chalcopyrite CuInSe2 (space group I-42d) by r2SCAN → lattice constant a 5.804 Å, lattice constant c 11.67 Å, density 5.681 g/cm³, mean distance to the nearest neighbour 2.472 Å, shortest distance from Cu to its first shell of neighbours 2.423 Å, longest distance from Cu to its first shell of neighbours 2.423 Å; vs measured: a = 5.785, c = 11.56 Å (chalcopyrite, 298 K), density 5.75 g/cm³
C2CaGeO6 (space group #148), at the lattice parameters of CaSnC2O6 by PBEsol → calculated band gap 3.53 eV
Ti4InGaC2 (space group R-3m) by HSE06 → calculated band gap 0.00 eV
1T-HfSe2 (space group P-3m1), +1.5% uniaxial strain along [0001] by vdW-DF2 → hole mass (harmonic mean over directions) 0.282 m_e, energy relative to the unstrained cell 0.481 meV/atom, uniaxial stress, positive in tension 0.380 GPa
Mg6O8Ti (space group #225), [001] axis strained uniaxially by +2% by CAM-B3LYP → lowest optical phonon at the zone centre (negative if imaginary) 176.6 cm⁻¹
MgPt6Ti (space group #123) by HSE06 → density of states within about 0.2 eV of the Fermi level 0.473 states/eV per atom
Gd3Al5O12 garnet by PET-OMat-S (machine-learned potential) → volume 11.4 Å³/atom
AgAsSr (space group #187) by HSE06 → density of states within about 0.2 eV of the Fermi level 0.053 states/eV per atom, shear modulus (Hill average) 29.47 GPa, Young's modulus (Hill average) 74.41 GPa, elastic constant C11 122.5 GPa, elastic constant C12 50.57 GPa, elastic constant C13 14.40 GPa
CaCoIn (space group #62) by PBEsol (remark: without LO-TO splitting) → top optical phonon 207 cm-1
BaCdP2Sr (space group #36), at the lattice parameters of BaSrZnP2 by r2SCAN → mean distance to the nearest neighbour 2.789 Å, mean distance from the Cd site to its 4 nearest neighbours 2.665 Å
V2Bi5O12 (space group C2/m), spins alternating (110) planes by PBEsol → net moment 0.05 μB/atom
Co3Pd5 (space group #123) by r2SCAN → density of states within about 0.2 eV of the Fermi level 0.797 states/eV per atom, spin polarisation near the Fermi level -63.60 %, largest spin moment on one atom 2.213 μB
BaSn2 (space group #191) by OFR2 (remark: doubtful) → mean Fermi velocity 5.789 10⁵ m/s
Ti3Mn2Pd (space group P4/mmm) by OFR2 → density of states within about 0.2 eV of the Fermi level 0.376 states/eV per atom
BaYSb (space group I4/mmm), on the lattice of BaYBi by WC → density of states within about 0.2 eV of the Fermi level 1.305 states/eV per atom
As3I2NaO4 (space group #38), P = 8 GPa by PBEsol+D3(BJ) → calculated band gap 0.66 eV
ordered KTaSe1.5S0.5 (space group #156) by PBEsol → density 6.891 g/cm³, mean distance to the nearest neighbour 2.708 Å, lattice constant a 3.507 Å, lattice constant c 16.04 Å, mean distance from the K site to its 6 nearest neighbours 3.149 Å
FeNb2Ga2 (space group P4/mbm) by r²SCAN+SOC → net moment 0.46 μB/atom
Ni2Rh7 (space group #162) by HISS → density of states within about 0.2 eV of the Fermi level 0.309 states/eV per atom, spin polarisation near the Fermi level -46.64 %, largest spin moment on one atom 1.441 μB
Al4AsB2N4P (space group #8) by r2SCAN → hole mass (harmonic mean over directions) 0.403 m_e
C26H26S2 (space group #2), P = 2 GPa by mTASK (remark: doubtful) → mean electron mass 3.28 m_e
CaRh3Ge2 (space group P6/mmm), -2% uniaxial strain along [0001] by HSE06 (remark: doubtful: differences from other cells or methods may come from unequal k-meshes, smearings or other settings) → density of states within about 0.2 eV of the Fermi level 0.272 states/eV per atom
CoV (space group #221) by HSE06 → density of states within about 0.2 eV of the Fermi level 0.203 states/eV per atom, spin polarisation near the Fermi level 57.89 %, largest spin moment on one atom 1.765 μB
BiCu2Mg2Sb (space group #115) by PBEsol → bulk modulus 69 GPa